Calculated properties

crystal & system & functional & remark & result \\
\hline
P-4m2 phase of InAlP₂ with silicon substituted for 6.25% of its aluminum atoms (6.8×10²⁰ dopants per cm³) & neutral dopants arranged periodically in an ordered alloy, cell fixed to the undoped r2SCAN cell & r²SCAN & the same calculation in HSE06 missed its lab check & Δm*_opt/m*_opt due to SOC (rigid-band undoped host, same electron count) 1 % \\
hafnium-doped α-Ga₂O₃ (R-3c), 6.25% Ga-site substitution, 2.6×10²¹ cm⁻³ & host at its undoped r2SCAN lattice constants, with an ordered array of neutral impurities & r²SCAN & the same calculation in HSE06 missed its lab check & Δm*_opt/m*_opt due to SOC (rigid-band undoped host, same electron count) 0.0 % \\
selenium-doped BAs (F-43m) with a dopant concentration of 5.7×10²⁰ atoms/cm³ (1.56% of the arsenic replaced) & host at its undoped r2SCAN lattice constants, with an ordered array of neutral impurities & r²SCAN & the same calculation in HSE06 missed its lab check & Δm*_opt/m*_opt due to SOC (rigid-band undoped host, same electron count) 0.0 % \\
sodium-doped CdTe (F-43m) with a dopant concentration of 4.5×10²⁰ atoms/cm³ (3.12% of the cadmium replaced) & ordered neutral dopants, lattice constants fixed at pristine r2SCAN+rVV10 values & r²SCAN & the same calculation in HSE06 missed its lab check & relative SOC shift of the hole optical mass in the pristine crystal under equivalent rigid-band hole doping 8 % \\
InAs (F-43m) with Sn on 6.25% of the As sites (1.1×10²¹ cm⁻³) & periodic array of neutral dopants, at the undoped r2SCAN+rVV10 lattice & r²SCAN & the same calculation in HSE06 missed its lab check & relative SOC shift of the hole optical mass in the pristine crystal under equivalent rigid-band hole doping 20 % \\
Sb-substituted rutile GeO₂ (P42/mnm) ([Sb] = 1.5×10²¹ cm⁻³, 4.17% of Ge sites) & host at its undoped r2SCAN lattice constants, with an ordered array of neutral impurities & r²SCAN & the same calculation in HSE06 missed its lab check & Δm*_opt/m*_opt due to SOC (rigid-band undoped host, same electron count) 0.0 % \\
AlSb (space group F-43m) doped with Se to 1.1×10²¹ cm⁻³ (6.25% substitution of Sb) & ordered neutral dopants, lattice constants fixed at pristine r2SCAN+rVV10 values & r²SCAN & the same calculation in HSE06 missed its lab check & Δm*_opt/m*_opt due to SOC (rigid-band undoped host, same electron count) 1 % \\
P-3m1 HfS₂ doped with 6.2×10^20 cm^-3 N on S sites (2.08% substitution) & bulk layered solid, periodic dopant array in the neutral charge state, lattice constrained to that of the undoped solid (r2SCAN+rVV10) & r2SCAN on r2SCAN+rVV10 geometries & the same calculation in HSE06 missed its lab check & relative SOC shift of the hole optical mass in the pristine crystal under equivalent rigid-band hole doping 4 % \\
wurtzite CdS (P6₃mc) with an I-for-S substitution of 6.25%, 1.2×10²¹ per cm³ & ordered neutral dopants, lattice constants fixed at pristine r2SCAN+rVV10 values & r²SCAN & the same calculation in HSE06 missed its lab check & Δm*_opt/m*_opt due to SOC (rigid-band undoped host, same electron count) 0.0 % \\